| formula | space group | system | method | calculated band gap [eV] |
|---|---|---|---|---|
| orthorhombic Hg3GeS2Se2 | No. 65 | - | HSE12 | 0.00 |
| rhombohedral MnZr3O8 | No. 166 | at the lattice parameters of MnRh3O8 | r2SCAN+rVV10 | 2.18 |
| monoclinic Pb2ZnO2Cl2 | No. 12 | ε_biax = +1.5% in the (001) plane | HSE | 3.47 |
| tetragonal YInOS2 | No. 129 | - | LAK | 1.78 |
| orthorhombic Cs2MgGe | No. 63 | at the lattice parameters of Cs2MgPb | HSE | 0.16 |
| trigonal BaMg2P2O8 | No. 147 | ε_biax = -3% in the (0001) plane, all other strains zero | TASK | 8.13 |
| orthorhombic Sc4Cu3Pd | No. 65 | - | r²SCAN | 0.00 |
| Li5PTe | P4/mmm | - | HSE | 1.76 |
| Au2AlGaO4 | R-3m | - | LDA | 0.29 |
| hexagonal Fe6BGe2 | No. 189 | - | rMGGAC | 0.00 |
| trigonal GeGaSbSe | No. 156 | - | HSE06+D3(BJ) | 0.47 |
| tetragonal GdPt3Ge | No. 99 | - | PBEsol+SOC | 0.00 |